- amorphous HfO2 with 6.7 OH per 100 Å² of surface, (cyclopentadienyl)tris(dimethylamido)hafnium adsorbed on a full inhibitor layer of 1,3-dimethylimidazol-2-ylidene (bound by IMe + H* → C5H9N2*; 0.8 per nm²), 1.19 nm² periodic slab, gas held at 10 Pa: transition-state theory on rev-vdW-DF2//r2SCAN+rVV10 (remark: not checked against measurements; it binds more strongly between the inhibitors; one patch of a glass that a learned potential made; with estimated vibrations) log10 of the equilibrium fractional coverage by the intact molecule at 250 °C, ignoring reactions -9.6
- bare W(110), H2O adsorbed on a full inhibitor layer of trimethoxy(phenyl)silane (bound by SiPh(OMe)3 → SiC9H13O3* + ½ H2; 1.3 per nm²), 1.48 nm² cell, gas at 10 Pa: transition-state theory on rev-vdW-DF2//r2SCAN+rVV10 (remark: r2SCAN+rVV10 missed its lab check on layers' densities and losses; includes a rearrangement of the surface; some of the layer's molecules broke further as it was packed) log10 of the equilibrium fractional coverage by the intact molecule at 250 °C, ignoring reactions -5.0
- bare (0001) face of ruthenium, reaction MoO2(acac)2 → MoO2(acac)* + acac* (MoO2(acac)2 = bis(acetylacetonato)dioxomolybdenum), lateral cell area: 1.57 nm²: r2SCAN+rVV10 (remark: not checked against measurements) reaction energy from the separated reactants to the adsorbed products -4.48 eV
- bare Cu(111), (cyclopentadienyl)tris(dimethylamido)hafnium adsorbed on a full inhibitor layer of isopropanol (bound by iPrOH → C3H7O* + ½ H2; 3.4 per nm²), less one molecule per cell,, 1.48 nm² cell: transition-state theory on optB88-vdW//r2SCAN+rVV10 (remark: not checked against measurements; with estimated vibrations) Arrhenius activation energy Ea,des for desorption of the intact molecule, T = 250 °C 1.17 eV, lg(k_des/s⁻¹), molecular desorption, T = 150 °C 5.2, lg(k_des/s⁻¹), molecular desorption, T = 250 °C 7.9, lg(k_des/s⁻¹), molecular desorption, T = 350 °C 9.7